[r2SCAN+rVV10] triclinic I4O10 (iodine(V) oxide) in P-1, triclinic: calculated band gap = 2.9 eV
[PBE] hexagonal Cu2Y in P6/mmm, hexagonal: energy of formation = -0.3 eV per atom
[rev-vdW-DF2] hydrogen chloride phase III: energy of formation = -0.6 eV per atom
[r2SCAN] orthorhombic Cr2SiB2 in Pmmn, orthorhombic: volume = 9 Å³ per atom
[r2SCAN] orthorhombic AuCuGd2Ge2 in Pmc2_1, orthorhombic: shear modulus = 49 GPa, Young's modulus = 124 GPa
[r2SCAN] hexagonal BeMn3Ta3Si2 in P-62m, hexagonal: density = 10.26 g/cm³, cohesive energy = 5.63 eV/atom, states at Fermi level = 0.277 per eV per atom
[PBEsol+DMFT at 600 K] colquiriite-type CrCaLiF6, double counting: following, kelvin: 600: mean lasting moment of the Cr atoms by DMFT = 2.9 μB
[optB86b-vdW] tetragonal HgBiO2Cl in P4/nmm, tetragonal: calculated band gap = 1.2 eV